Computed values

BaFe<sub>2</sub>C<sub>2</sub> (I4/mmm, No. 139) | r2SCAN | bulk modulus B 99 GPa
La<sub>3</sub>Cu<sub>4</sub>Au<sub>2</sub> (C2/m, No. 12) | r2SCAN | bulk modulus B 78 GPa
Sc<sub>5</sub>NCl<sub>8</sub> (C2/m, No. 12) | r2SCAN | bulk modulus B 38 GPa
ScNi<sub>9</sub>Al<sub>2</sub> (P4/mmm, No. 123) | r2SCAN | bulk modulus B 187 GPa
Ba2Mg3Si4 (C2/m) | r2SCAN | bulk modulus B 53 GPa
YAgSn (P6<sub>3</sub>mc, No. 186) | r2SCAN | bulk modulus B 78 GPa
BaN4 (P-1) | r2SCAN | bulk modulus B 41 GPa
SrAg<sub>2</sub>SnSe<sub>3</sub>S (P1, No. 1) | r²SCAN+rVV10 | bulk modulus B 40 GPa
Sr3LaMn2Ti2O12 (P1) | r²SCAN+U | bulk modulus B 176 GPa
La<sub>2</sub>AgGa<sub>4</sub>Al<sub>3</sub> (P-4m2, No. 115) | r2SCAN | bulk modulus B 78 GPa
CaSnSe<sub>2</sub> (P4/nmm, No. 129) | r²SCAN+rVV10 | bulk modulus B 51 GPa
SrCa<sub>2</sub>LaPd (P4/mmm, No. 123) | r2SCAN | bulk modulus B 29 GPa
FeAsSe (P2<sub>1</sub>, No. 4) | r2SCAN | bulk modulus B 134 GPa
SrPtGeO<sub>6</sub> (P-31c, No. 163) | r2SCAN | bulk modulus B 110 GPa
Ga<sub>2</sub>AlAsTe<sub>3</sub> (Cm, No. 8) | r²SCAN+rVV10 | bulk modulus B 44 GPa
La<sub>3</sub>Al<sub>4</sub>Sn<sub>2</sub> (C2/m, No. 12) | r2SCAN | bulk modulus B 66 GPa
arsenopyrite-type RuAsS | r2SCAN | bulk modulus B 166 GPa
FeNiAs (Pm) | r2SCAN | bulk modulus B 140 GPa
CaGa<sub>2</sub>Te<sub>4</sub> (I422, No. 97) | r²SCAN+rVV10 | bulk modulus B 32 GPa
Sc<sub>4</sub>BSeS<sub>2</sub> (I-4m2, No. 119) | r2SCAN | bulk modulus B 97 GPa
Ca2Ni4Ge3Sb (P-4m2) | r2SCAN | bulk modulus B 102 GPa
WOI<sub>2</sub>Br<sub>2</sub> (C2/m, No. 12) | r²SCAN+rVV10 | bulk modulus B 30 GPa
Y<sub>5</sub>Ga<sub>2</sub>Bi<sub>2</sub> (Cmce, No. 64) | r²SCAN+rVV10 | bulk modulus B 65 GPa
ZrNb<sub>2</sub>Sb (Cmcm, No. 63) | r2SCAN | bulk modulus B 146 GPa